| Formula | Case | Theory | Remark | Result |
|---|---|---|---|---|
| isolated Al<sub>2</sub>O<sub>3</sub>(100) slab of 6 cation layers built from the θ phase (C2/m) | indexed on a 11.8 × 2.9 × 5.6 Å cell, 2×1 cell, with 2 × (O replaced by NH) on each face per 33 Å² cell | r2SCAN+rVV10 | not checked against measurements; sensitive to the arrangement of H | abs(E<sub>vac</sub>(top face) − E<sub>vac</sub>(bottom face)) 0.00 eV; ionisation energy change ΔIE from the bare film (bulk band-edge reference, two-face average) -1.22 eV |
| freestanding HfO<sub>2</sub> membrane with (100) faces and 6 cation layers, derived from the polar oIII polymorph (Pca2_1) | polar axis ∥ c, double-sided H<sub>2</sub>O adsorption at 1 per 25 Å² per face | r2SCAN on r2SCAN+rVV10 geometries | not checked against measurements; sensitive to the arrangement of H | abs(E<sub>vac</sub>(top face) − E<sub>vac</sub>(bottom face)) 0.00 eV |
| free-standing Hf<sub>0.5</sub>Zr<sub>0.5</sub>O<sub>2</sub> slab (parent phase: monoclinic P21/c, orientation: (001), cation layers: 6) | alternating Hf and Zr planes, 2 NH<sub>3</sub> adsorbed per 27 Å² cell on each surface | r2SCAN on r2SCAN+rVV10 geometries | not checked against measurements; sensitive to the arrangement of H | abs(E<sub>vac</sub>(top face) − E<sub>vac</sub>(bottom face)) 0.18 eV |
| a free-standing (010) film of 6 cation layers cut from polar orthorhombic (Pca21) ZrO2 | polar axis c, with 2 HF taken up on each face per 27 Å² cell | LDA on r2SCAN+rVV10 geometries | not checked against measurements; sensitive to the arrangement of H | abs(E<sub>vac</sub>(top face) − E<sub>vac</sub>(bottom face)) 0.14 eV |
| a free-standing (001) film of 6 cation layers cut from β (C2/m) Ga2O3 | indexed on a 12.2 × 3.0 × 5.8 Å cell, 2×1 cell, with 2 NH3 taken up on each face per 37 Å² cell | r2SCAN on r2SCAN+rVV10 geometries | not checked against measurements; sensitive to the arrangement of H | abs(E<sub>vac</sub>(top face) − E<sub>vac</sub>(bottom face)) 0.43 eV |
| free-standing (100)-cut membrane of rutile-structured TiO<sub>2</sub> (P42/mnm) comprising 6 cationic layers | 2 by 2 cell, each surface having taken up 3 H<sub>2</sub>O for every 54 Å² | LDA on r2SCAN+rVV10 geometries | not checked against measurements; sensitive to the arrangement of H | abs(E<sub>vac</sub>(top face) − E<sub>vac</sub>(bottom face)) 0.00 eV |